DFT results

Compound; Space group; Case; Functional; Result
intermetallic WMo₈; I4/mmm, No. 139; (100)-oriented surface, film 9.4 angstroms in thickness; HISS; work function Φ 3.52 eV
NbRh2Al3; P4/mmm; -; HSE06 hybrid DFT; mean density of states in a window of roughly ±0.2 eV centred on E_F 0.296 states/eV per atom
intermetallic Nb₂CuAl₃; R3̄m, No. 166; neutral Cu on the Al site, 24-atom cell, chemical potentials of the pure elements; GGA-PBEsol; formation energy E_f 0.77 eV
intermetallic FeCo₆Ni₂; -; (001) thin film, ~10 Å thick, indexed on the ordered crystal's axes, outermost Co replaced by Pt; GGA-PBEsol; "average nearest-neighbor distance 2.424 Å; thickness d from the bottommost to the topmost atom 9.170 Å; nearest-neighbor distance between a substituted site and the rest of the film 2.387 Å"